DFT results

non-crystalline SiCN hydrogenated to 21 at.% H (cell formula Si46N32C26H28), one N2 molecule, at the bottleneck of a single glass model, ring made of 9 Si, 4 C and 5 N, centered 1.38 Å from the nearest atom of the undeformed glass, closest gas–glass pair N–H at 1.92 Å
functional: PBE0-D3(BJ) on r2SCAN+rVV10 geometries
remark: not checked against measurements; the glass is a bond-switching model; for the intact gas, which may also react with the glass
barrier to permeation (highest point of the easiest path through the glass, relative to the free gas): 2.24 eV
barrier to diffusion (highest point of the easiest path through the glass, relative to the lowest site): 2.09 eV

hydrogenated a-SiC containing 42 atom % H (Si40C44H60 supercell), one NO molecule, at the limiting aperture of a single model cell, centered 1.58 Å from the closest atom of the undeformed glass, with a nearest contact of 1.41 Å from diffusant N to network H
functional: r2SCAN on r2SCAN+rVV10 geometries
remark: not checked against measurements; the glass is a bond-switching model; the search can miss sites where the gas takes an electron or reacts; for the intact gas, which may also react with the glass; what the saddle joins is unconfirmed; the gas is partly an ion, which semilocal DFT favours; the top is approximate, as no saddle converged
barrier to permeation (highest point of the easiest path through the glass, relative to the free gas): 0.77 eV
barrier to diffusion (highest point of the easiest path through the glass, relative to the lowest site): 0.84 eV

organosilicate glass (SiCOH) with 25% of the bridging O atoms replaced by CH2 (Si32C16O48H32 supercell), one HF molecule
functional: r2SCAN on r2SCAN+rVV10 geometries
remark: not checked against measurements; the glass is a bond-switching model
barrier to permeation (highest point of the easiest path through the glass, relative to the free gas, median over 5 cells): -0.02 eV
barrier to diffusion (highest point of the easiest path through the glass, relative to the lowest site, median over 5 cells): 0.45 eV

amorphous ZrO2, one Ne atom, at one cell's bottleneck, in a ring of 4 Zr and 4 O atoms, centred 1.53 Å from the nearest atom of the undisturbed glass, closest contact Ne to O 2.11 Å
functional: r2SCAN on r2SCAN+rVV10 geometries
remark: not checked against measurements; a learned potential made the glass
barrier to permeation (highest point of the easiest path through the glass, relative to the free gas): 3.13 eV
barrier to diffusion (highest point of the easiest path through the glass, relative to the lowest site): 2.39 eV

densified amorphous SiO2, one H2O molecule, at one cell's bottleneck, in a ring of 10 Si and 10 O atoms, centred 1.91 Å from the nearest atom of the undisturbed glass, closest contact H to O 1.69 Å
functional: PBE0-D3(BJ) on r2SCAN+rVV10 geometries
remark: not checked against measurements; the glass is a bond-switching model
barrier to permeation (highest point of the easiest path through the glass, relative to the free gas): 0.61 eV
barrier to diffusion (highest point of the easiest path through the glass, relative to the lowest site): 1.10 eV

amorphous SiO2 with one OH group to six Si (modelled as Si36O75H6), one Xe atom
functional: PBE0-D3(BJ) on r2SCAN+rVV10 geometries
remark: not checked against measurements; the glass is a bond-switching model
barrier to permeation (highest point of the easiest path through the glass, relative to the free gas, median over 5 cells): 1.91 eV
barrier to diffusion (highest point of the easiest path through the glass, relative to the lowest site, median over 5 cells): 2.36 eV

amorphous-phase HfSiO4, one Ne atom, bottleneck of one cell, ring = 2 Hf + 4 Si + 6 O, d(bottleneck center–nearest atom) = 1.85 Å in the unperturbed host, guest–host d_min = 2.29 Å for Ne···O
functional: r2SCAN on r2SCAN+rVV10 geometries
remark: not checked against measurements; a learned potential made the glass
barrier to permeation (highest point of the easiest path through the glass, relative to the free gas): 0.93 eV
barrier to diffusion (highest point of the easiest path through the glass, relative to the lowest site): 0.95 eV

amorphous SiBCN with 8% H (modelled as Si28B24N54C8H10), one H2O molecule
functional: r2SCAN+rVV10
remark: not checked against measurements; the glass is a bond-switching model; for the intact gas, which may also react with the glass; may be too low, as a cell with no path isn't counted; in some cells what the saddle joins is unconfirmed, or the barrier is only a lower bound for its path, or a lower path may be missing, or the gas only turns or shifts at the saddle
barrier to permeation (highest point of the easiest path through the glass, relative to the free gas, median over 4 cells): 0.24 eV
barrier to permeation with zero-point energy (highest point of the easiest path through the glass, relative to the free gas, median over 4 cells): 0.35 eV
barrier to diffusion (highest point of the easiest path through the glass, relative to the lowest site, median over 4 cells): 1.42 eV
barrier to diffusion with zero-point energy (highest point of the easiest path through the glass, relative to the lowest site, median over 4 cells): 1.41 eV

Si27C18O45H54 model of porous organosilicate glass (SiCOH) with two methyls for every three silicon atoms, one Cl2 molecule
functional: rev-vdW-DF2 on r2SCAN+rVV10 geometries
remark: not checked against measurements; the glass is a bond-switching model; for the intact gas, which may also react with the glass; in some cells what the saddle joins is unconfirmed, or one of the path's saddles is unconfirmed, so the barrier may be too low, or the top is approximate, as no saddle converged, or a lower path may be missing, or the barrier is only a lower bound for its path
barrier to permeation (highest point of the easiest path through the glass, relative to the free gas, median over 5 cells): -0.25 eV
barrier to diffusion (highest point of the easiest path through the glass, relative to the lowest site, median over 5 cells): 0.18 eV

organosilica glass (SiCOH) with equimolar CH3 and Si (model composition Si22C22O33H66), one HF molecule, at the limiting aperture of a single model cell, centered 1.32 Å from the closest atom of the undeformed glass, with a nearest contact of 1.54 Å from diffusant H to network O
functional: r2SCAN on r2SCAN+rVV10 geometries
remark: not checked against measurements; the glass is a bond-switching model; a lower path may be missing
barrier to permeation (highest point of the easiest path through the glass, relative to the free gas): -0.05 eV
barrier to diffusion (highest point of the easiest path through the glass, relative to the lowest site): 0.39 eV

Si32P4O74 supercell representing PSG with Si/P = 8, one Ar atom, bottleneck of one cell, ring = 11 Si + 1 P + 12 O, d(bottleneck center–nearest atom) = 2.11 Å in the unperturbed host, guest–host d_min = 2.59 Å for Ar···O
functional: PBE0-D3(BJ) on r2SCAN+rVV10 geometries
remark: not checked against measurements; the glass is a bond-switching model
barrier to permeation (highest point of the easiest path through the glass, relative to the free gas): 1.06 eV
barrier to diffusion (highest point of the easiest path through the glass, relative to the lowest site): 1.31 eV

amorphous silicon oxycarbide with 9% C and no H (modelled as Si42C10O64), one HCl molecule, at one cell's bottleneck, in a ring of 9 Si and 9 O atoms, centred 2.43 Å from the nearest atom of the undisturbed glass, closest contact H to O 2.16 Å
functional: r2SCAN on r2SCAN+rVV10 geometries
remark: not checked against measurements; the glass is a bond-switching model; for the intact gas, which may also react with the glass; the top is approximate, as no saddle converged
barrier to permeation (highest point of the easiest path through the glass, relative to the free gas): 0.86 eV
barrier to diffusion (highest point of the easiest path through the glass, relative to the lowest site): 1.17 eV

amorphous-phase Si4O5N2, one HCl molecule, bottleneck of one cell, ring = 8 Si + 4 N + 4 O, d(bottleneck center–nearest atom) = 1.86 Å in the unperturbed host, guest–host d_min = 2.03 Å for H···O
functional: rev-vdW-DF2 on r2SCAN+rVV10 geometries
remark: not checked against measurements; a learned potential made the glass; for the intact gas, which may also react with the glass
barrier to permeation (highest point of the easiest path through the glass, relative to the free gas): 3.03 eV
barrier to diffusion (highest point of the easiest path through the glass, relative to the lowest site): 3.24 eV

amorphous-phase Ta2O5, one H2O molecule, at the limiting aperture of a single model cell, centered 1.58 Å from the closest atom of the undeformed glass, with a nearest contact of 1.45 Å from diffusant H to network O
functional: PBE0-D3(BJ) on r2SCAN+rVV10 geometries
remark: not checked against measurements; a learned potential made the glass; bonds of the glass change; for the intact gas, which may also react with the glass; the gas reacts beyond the saddle; one of the path's saddles is unconfirmed, so the barrier may be too low; a lower path may be missing
barrier to permeation (highest point of the easiest path through the glass, relative to the free gas): 1.63 eV
barrier to diffusion (highest point of the easiest path through the glass, relative to the lowest site): 2.29 eV

non-crystalline sp² BN, one Kr atom, at the bottleneck of one simulation cell, within a ring of 9 B and 9 N, centered 2.07 Å from the nearest atom of the unperturbed glass, shortest contact Kr···N 2.60 Å
functional: r2SCAN+rVV10
remark: not checked against measurements; the glass is a bond-switching model; bonds of the glass change
barrier to permeation (highest point of the easiest path through the glass, relative to the free gas): 2.08 eV
barrier to diffusion (highest point of the easiest path through the glass, relative to the lowest site): 2.05 eV
zero-point correction to the barrier to permeation: 0.02 eV

amorphous Al2SiO5, one N2 molecule, at one cell's bottleneck, in a ring of 4 Al, 2 Si and 6 O atoms, centred 1.95 Å from the nearest atom of the undisturbed glass, closest contact N to O 2.46 Å
functional: PBE0-D3(BJ) on r2SCAN+rVV10 geometries
remark: not checked against measurements; a learned potential made the glass; bonds of the glass change
barrier to permeation (highest point of the easiest path through the glass, relative to the free gas): 2.19 eV
barrier to diffusion (highest point of the easiest path through the glass, relative to the lowest site): 2.00 eV